{"formula": "gaseous Ge(OMe)2", "case": "name: dimethoxogermanium", "xc": "G0W0@ωB97X-D3(BJ)//ωB97X-D3(BJ)", "remark": "not checked against measurements", "binding energy of occupied level 12 (counted from the highest, with levels of like energy grouped) [eV]": 22.2, "binding energy of occupied level 13 (counted from the highest, with levels of like energy grouped) [eV]": 30.5}
{"formula": "gaseous SiHEt3", "case": "name: triethylsilane", "xc": "G0W0@ωB97X-D3(BJ)//ωB97X-D3(BJ)", "remark": "not checked against measurements", "binding energy of occupied level 12 (counted from the highest, with levels of like energy grouped) [eV]": 20.1, "binding energy of occupied level 13 (counted from the highest, with levels of like energy grouped) [eV]": 20.7, "binding energy of occupied level 14 (counted from the highest, with levels of like energy grouped) [eV]": 23.9, "binding energy of occupied level 15 (counted from the highest, with levels of like energy grouped) [eV]": 24.3}